Calculated properties

PBE0-D3(BJ) on r²SCAN+rVV10 geometries run on vitreous GeS2, one CO molecule (remark: not checked against measurements; a learned potential made the glass; in some cells the barrier is only a lower bound for its path, or one of the path's saddles is unconfirmed, so the barrier may be too low) finished: permeation energy barrier ΔE_perm (top of the easiest pathway through the glass, with the free gas as zero), median value for 5 cells = 0.45 eV, migration barrier from the lowest-energy site to the highest saddle point on the most favorable path through the glass, median across 5 simulation cells = 0.73 eV
PBE0-D3(BJ) on r²SCAN+rVV10 geometries run on vitreous GeSe2, one CO molecule, at one cell's bottleneck, centred 1.98 Å from the nearest atom of the undisturbed glass, closest contact O to Se 2.93 Å (remark: not checked against measurements; a learned potential made the glass) finished: overall permeation barrier along the optimal minimum-energy path (MEP) through the glass, referenced to the isolated gas species = 0.52 eV, energy barrier for diffusion along the easiest path through the glass (highest point minus lowest-energy site) = 0.76 eV
PBE0-D3(BJ) on r²SCAN+rVV10 geometries run on vitreous HfAl2O5, one triplet O2 molecule, at one cell's bottleneck, in a ring of 6 Al, 1 Hf and 7 O atoms, centred 1.85 Å from the nearest atom of the undisturbed glass, closest contact O to O 2.13 Å (remark: not checked against measurements; a learned potential made the glass; bonds of the glass change; the search can miss sites where the gas takes an electron or reacts; for the intact gas, which may also react with the glass; the gas is partly an ion, which semilocal DFT favours; some of the gas's spin passes to the glass; one of the path's saddles is unconfirmed, so the barrier may be too low; a lower path may be missing) finished: overall permeation barrier along the optimal minimum-energy path (MEP) through the glass, referenced to the isolated gas species = 5.22 eV, energy barrier for diffusion along the easiest path through the glass (highest point minus lowest-energy site) = 3.24 eV
rev-vdW-DF2 on r²SCAN+rVV10 geometries run on vitreous La2Si2O7, one Kr atom, at one cell's bottleneck, centred 1.67 Å from the nearest atom of the undisturbed glass, closest contact Kr to O 2.85 Å (remark: not checked against measurements; a learned potential made the glass; bonds of the glass change; a lower path may be missing; the top is approximate, as no saddle converged) finished: overall permeation barrier along the optimal minimum-energy path (MEP) through the glass, referenced to the isolated gas species = 3.16 eV, energy barrier for diffusion along the easiest path through the glass (highest point minus lowest-energy site) = 1.92 eV
rev-vdW-DF2 on r²SCAN+rVV10 geometries run on vitreous Ta2O5, one Ne atom, at one cell's bottleneck, in a ring of 5 Ta and 5 O atoms, centred 1.82 Å from the nearest atom of the undisturbed glass, closest contact Ne to O 2.48 Å (remark: not checked against measurements; a learned potential made the glass; the top is approximate, as no saddle converged) finished: overall permeation barrier along the optimal minimum-energy path (MEP) through the glass, referenced to the isolated gas species = 0.62 eV, energy barrier for diffusion along the easiest path through the glass (highest point minus lowest-energy site) = 0.66 eV
PBE0-D3(BJ) on r²SCAN+rVV10 geometries run on vitreous GeSe, one Ar atom, at one cell's bottleneck, in a ring of 8 Ge and 5 Se atoms, centred 1.97 Å from the nearest atom of the undisturbed glass, closest contact Ar to Se 2.93 Å (remark: not checked against measurements; a learned potential made the glass; the top is approximate, as no saddle converged) finished: overall permeation barrier along the optimal minimum-energy path (MEP) through the glass, referenced to the isolated gas species = 1.50 eV, energy barrier for diffusion along the easiest path through the glass (highest point minus lowest-energy site) = 1.69 eV
r²SCAN on r²SCAN+rVV10 geometries run on BPSG dielectric containing three boron and two phosphorus atoms per 14 silicon atoms (represented by Si28B6P4O75), one NH3 molecule, at one cell's bottleneck, in a ring of 9 Si, 1 B, 2 P and 12 O atoms, centred 2.25 Å from the nearest atom of the undisturbed glass, closest contact H to O 2.10 Å (remark: not checked against measurements; the glass is a bond-switching model; the barrier is only a lower bound for its path; a lower path may be missing) finished: overall permeation barrier along the optimal minimum-energy path (MEP) through the glass, referenced to the isolated gas species = 0.33 eV, energy barrier for diffusion along the easiest path through the glass (highest point minus lowest-energy site) = 1.55 eV
r²SCAN on r²SCAN+rVV10 geometries run on silicon-rich amorphous SiN:H network in which H makes up 13% of the atoms (Si52N56H16 cell), one Ar atom, at one cell's bottleneck, in a ring of 6 Si and 4 N atoms, centred 1.83 Å from the nearest atom of the undisturbed glass, closest contact Ar to N 2.42 Å (remark: not checked against measurements; the glass is a bond-switching model) finished: overall permeation barrier along the optimal minimum-energy path (MEP) through the glass, referenced to the isolated gas species = 5.26 eV, energy barrier for diffusion along the easiest path through the glass (highest point minus lowest-energy site) = 5.11 eV